First-principles data

When CH2CCH* → CHCCH* + H* on Mo(321) is calculated with optB88-vdW//rev-vdW-DF2 (remark: not checked against measurements), the reaction energy with each species adsorbed separately is -0.39 eV. When S at the Cu(111)/TaN(0001) coincidence interface with N-terminated WC-type TaN (1 solute per 0.66 nm², 4:3 surface unit cell match, twist angle 30°, TaN strain -0.6% and -0.6%) is calculated with r2SCAN meta-GGA (remark: this method missed its lab check; an idealized interface, with no sites tried inside the TaN; the fracture surfaces are metastable; the host has moments that may be an artifact), the Rice-Wang strengthening energy per solute atom (positive = strengthening, negative = embrittling), solute remaining on the TaN surface is -2.10 eV and the change in work of separation per unit area, solute on the TaN fracture surface is -0.51 J/m². We ran DFT (PBEsol) on Co at the (20-21)[1-210] symmetric tilt grain boundary in hcp Ru (substituting for Ru, 1.39 solute atoms per nm²) (remark: the functionals differ on the solute's moment) and found that its m_Co, magnetic moment of the Co solute is 0.00 μB. We ran DFT (PBEsol) on wz-AlN:Li,V with 4.17% Li and 4.17% V as percentages of all cation sites (fully relaxed, single Al44Li2V2N48 SQS) and found that its ε11^S (static, ⊥ c) is 9.20 and its κ33 (static, fixed strain) is 11.45. When gaseous BBr3(NCMe)⁺ (doublet, cation of: (acetonitrile)tribromoboron) is calculated with ωB97X-D3(BJ), the q_Hirshfeld(B) is 0.10 e, the least positive Hirshfeld charge at a single Br center is 0.00 e, the max. Hirshfeld charge on one Br atom is 0.19 e, the Hirshfeld charge on the acetonitrile ligand is 0.52 e, the Hirshfeld spin density on B is 0.02 and the minimum Hirshfeld spin population on any Br atom is 0.00. We ran LAK ΔSCF on r2SCAN geometries on an O atom (neighbours Ga at 2.05 Å (which has 6 O), In at 2.11 Å (6 O), In at 2.15 Å (3 O), In at 2.25 Å (5 O); 2.14 Å from the defect) at an O vacancy (charge 0; the missing O was bonded to 3 In and 1 Ga; nearest metals In at 1.7 Å, In at 2.2 Å, Ga at 2.2 Å, In at 2.3 Å and Ga at 3.5 Å) in InGaZnO4 in the amorphous phase (remark: not checked against measurements; a learned potential made the glass; it may ionize in a larger cell) and found that its O 1s XPS binding energy shift vs. the mean over O atoms in the defect-free film is -0.45 eV. When gaseous S(OMe)2 (name: dimethoxosulfur) is calculated with ωB97M-V without VV10//ωB97X-D3(BJ), the permanent dipole moment (PDM) is 1.23 D. When slip by 1/2[1-10] on (111) in BAs [F-43m] (in the shuffle set, under 2% tensile biaxial strain in the plane) is calculated with HSE06 on r2SCAN geometries (remark: not checked against measurements), the unstable stacking-fault energy, relaxed only along the normal is 3329 mJ/m². When the S_As defect in indium arsenide InAs is calculated with r2SCAN+rVV10 with HSE06 band edges + a hydrogenic model with r2SCAN's band mass (remark: spin-orbit coupling matters here, and is left out; this method missed its lab check), the ε(1+/0) − Ev is 0.42 eV and the Ec − ε(1+/0) is 0.00 eV. When the gas-phase silylation SiH(N(CH3)2)3 + SiH4 → CH3N(CH3)Si(N(CH3)2)(SiH3)N(CH3)CH3 + H2 is calculated with PW6B95-D3(BJ)//ωB97X-D3(BJ) (remark: not checked against measurements), the ΔH_rxn at 298 K is 15.9 kJ/mol. When an N dangling bond (backed by two Si) near the interface of Si2N2O on Si(001) (4.7 Å into the amorphous Si2N2O from interface 2) is calculated with HSE06 hybrid DFT (remark: one site in one model; one charge is only metastable; this method missed its lab check), the thermodynamic transition level ε(0/-1) relative to the Si valence band maximum is -0.33 eV. We ran r2SCAN+rVV10 on the reaction SiHCl(g) → SiHCl* (addition to dangling bonds; the Si atom bridges the two sites) at the two atoms of one dimer (bare Si and bare Si) on clean Si(001)-(2×1) (2.36 nm² supercell) (remark: this method missed its lab check on barriers; no saddle was found) and found that its reaction barrier referenced to the starting point of the path is 0.00 eV.